DFT results

* In5Sn6 (C2/m): r2SCAN meta-GGA electrons per atom (filled shells, Sn 5p) 2.4, band centre from the Fermi level (filled shells, Sn 5p) -2.94 eV
* Cs$_2$MnP$_2$O$_7$ (Pnma): r²SCAN+U electrons per atom (filled shells, Cs 5p) 6.0, band centre from the valence band top (filled shells, Cs 5p) -7.25 eV, electrons per atom (filled shells, Mn 3d) 5.2, band centre from the valence band top (filled shells, Mn 3d) -1.92 eV, electrons per atom (filled shells, P 3p) 1.1, band centre from the valence band top (filled shells, P 3p) -5.94 eV
* ZrSnS3 (P21/m): r²SCAN+rVV10 electrons per atom (filled shells, Zr 4d) 2.6, electrons per atom (filled shells, Sn 5s) 1.8, band centre from the valence band top (filled shells, Sn 5s) -5.86 eV, electrons per atom (filled shells, Sn 5p) 1.7, electrons per atom (filled shells, S 3p) 4.6, band centre from the valence band top (filled shells, S 3p) -3.52 eV
* Sc$_2$Rh$_2$GaAl$_3$ (Cm): r2SCAN meta-GGA electrons per atom (filled shells, Ga 4p) 2.4, band centre from the Fermi level (filled shells, Ga 4p) -3.08 eV, electrons per atom (filled shells, Al 3p) 2.2, band centre from the Fermi level (filled shells, Al 3p) -3.10 eV
* CsC6 (P63/mmc): r2SCAN meta-GGA electrons per atom (filled shells, Cs 5p) 5.9, band centre from the Fermi level (filled shells, Cs 5p) -11.12 eV, electrons per atom (filled shells, C 2p) 2.9, band centre from the Fermi level (filled shells, C 2p) -7.84 eV
* BiClF$_8$ (P$\bar{1}$): r²SCAN+rVV10 electrons per atom (filled shells, F 2p) 5.4, band centre from the valence band top (filled shells, F 2p) -2.23 eV
* ScGaSn$_2$ (P4/mmm): r2SCAN meta-GGA electrons per atom (filled shells, Sn 5s) 1.4, band centre from the Fermi level (filled shells, Sn 5s) -7.23 eV, electrons per atom (filled shells, Sn 5p) 2.6, band centre from the Fermi level (filled shells, Sn 5p) -3.60 eV
* Ba$_2$MgIn$_3$ (Cm): r2SCAN meta-GGA electrons per atom (filled shells, Ba 5p) 6.0, band centre from the Fermi level (filled shells, Ba 5p) -13.94 eV, electrons per atom (filled shells, In 5s) 1.4, band centre from the Fermi level (filled shells, In 5s) -5.24 eV, electrons per atom (filled shells, In 5p) 2.8, band centre from the Fermi level (filled shells, In 5p) -1.61 eV
* Y5Sc4Mg (P2/m): r2SCAN meta-GGA electrons per atom (filled shells, Y 4d) 2.3, band centre from the Fermi level (filled shells, Y 4d) -1.04 eV, electrons per atom (filled shells, Sc 3d) 1.7, band centre from the Fermi level (filled shells, Sc 3d) -0.85 eV
* Cr$_2$Ni$_{13}$ (P$\bar{1}$): r2SCAN meta-GGA electrons per atom (filled shells, Cr 3d) 5.1, band centre from the Fermi level (filled shells, Cr 3d) -2.43 eV, electrons per atom (filled shells, Ni 3d) 8.8, band centre from the Fermi level (filled shells, Ni 3d) -2.26 eV
* Ba$_3$CeRe$_2$N$_8$ (P$\bar{3}$m1): r2SCAN meta-GGA electrons per atom (filled shells, Re 5d) 4.4, band centre from the valence band top (filled shells, Re 5d) -4.08 eV, electrons per atom (filled shells, N 2p) 4.1, band centre from the valence band top (filled shells, N 2p) -2.12 eV
* CsRb2KBr4 (P2/m): r²SCAN+rVV10 electrons per atom (filled shells, Cs 5p) 6.0, band centre from the valence band top (filled shells, Cs 5p) -6.15 eV, electrons per atom (filled shells, Rb 4p) 6.0, band centre from the valence band top (filled shells, Rb 4p) -8.77 eV, electrons per atom (filled shells, K 3p) 6.0, band centre from the valence band top (filled shells, K 3p) -11.69 eV
* Ca$_2$MgRuO$_6$ (P2$_1$/c): r2SCAN meta-GGA electrons per atom (filled shells, Ru 4d) 5.4, band centre from the Fermi level (filled shells, Ru 4d) -4.95 eV, electrons per atom (filled shells, O 2p) 5.1, band centre from the Fermi level (filled shells, O 2p) -2.75 eV
* PaGeO$_4$Br (C2/m): r2SCAN meta-GGA electrons per atom (filled shells, Pa 6d) 1.6, band centre from the valence band top (filled shells, Pa 6d) -4.16 eV, electrons per atom (filled shells, Pa 5f) 1.4, band centre from the valence band top (filled shells, Pa 5f) -2.92 eV, electrons per atom (filled shells, Ge 4s) 0.5, band centre from the valence band top (filled shells, Ge 4s) -7.93 eV
* Sc6Mn2In (Immm): r2SCAN meta-GGA electrons per atom (filled shells, In 5p) 3.0, band centre from the Fermi level (filled shells, In 5p) -1.91 eV
* MnTi3V2(PO4)6 (R3): r²SCAN+U electrons per atom (filled shells, P 3p) 1.0, band centre from the valence band top (filled shells, P 3p) -7.46 eV, electrons per atom (filled shells, O 2p) 5.0, band centre from the valence band top (filled shells, O 2p) -5.24 eV
* LaScGa2 (Fm-3m): r2SCAN meta-GGA electrons per atom (filled shells, Ga 4s) 1.2, band centre from the Fermi level (filled shells, Ga 4s) -6.10 eV, electrons per atom (filled shells, Ga 4p) 2.1, band centre from the Fermi level (filled shells, Ga 4p) -1.92 eV
* NbMo (Cmmm): r2SCAN meta-GGA electrons per atom (filled shells, Nb 4d) 4.2, band centre from the Fermi level (filled shells, Nb 4d) -2.02 eV, electrons per atom (filled shells, Mo 4d) 5.2, band centre from the Fermi level (filled shells, Mo 4d) -2.15 eV
* Fr$_2$PaPo$_3$ (C2/m): r²SCAN+rVV10 electrons per atom (filled shells, Pa 6d) 2.4, band centre from the valence band top (filled shells, Pa 6d) -2.80 eV, electrons per atom (filled shells, Pa 5f) 1.8, band centre from the valence band top (filled shells, Pa 5f) -0.50 eV, electrons per atom (filled shells, Po 6p) 4.7, band centre from the valence band top (filled shells, Po 6p) -1.80 eV
* K$_2$PbZn$_2$S$_4$ (C2/m): r²SCAN+rVV10 electrons per atom (filled shells, K 3p) 6.0, band centre from the valence band top (filled shells, K 3p) -13.98 eV, electrons per atom (filled shells, Pb 6s) 2.0, band centre from the valence band top (filled shells, Pb 6s) -6.89 eV, electrons per atom (filled shells, Pb 6p) 1.6, electrons per atom (filled shells, Zn 3d) 10
* Sc6In2BO (Fm-3m): r2SCAN meta-GGA electrons per atom (filled shells, Sc 3d) 1.8, band centre from the Fermi level (filled shells, Sc 3d) -1.92 eV, electrons per atom (filled shells, In 5s) 1.2, band centre from the Fermi level (filled shells, In 5s) -5.93 eV, electrons per atom (filled shells, In 5p) 2.9, band centre from the Fermi level (filled shells, In 5p) -1.90 eV
* Ba3Pb(BO3)3 (R-3): r2SCAN meta-GGA electrons per atom (filled shells, Ba 5p) 5.9, band centre from the valence band top (filled shells, Ba 5p) -10.87 eV, electrons per atom (filled shells, Pb 6s) 1.4, band centre from the valence band top (filled shells, Pb 6s) -6.21 eV, electrons per atom (filled shells, Pb 6p) 0.9, band centre from the valence band top (filled shells, Pb 6p) -4.18 eV
* Zr4NSe5 (C2/m): r2SCAN meta-GGA electrons per atom (filled shells, Zr 4d) 2.6, band centre from the Fermi level (filled shells, Zr 4d) -2.99 eV, electrons per atom (filled shells, N 2p) 4.1, band centre from the Fermi level (filled shells, N 2p) -4.96 eV, electrons per atom (filled shells, Se 4p) 4.5, band centre from the Fermi level (filled shells, Se 4p) -3.13 eV
* VRuIrZn (F$\bar{4}$3m): r2SCAN meta-GGA electrons per atom (filled shells, Zn 3d) 9.9, band centre from the Fermi level (filled shells, Zn 3d) -7.58 eV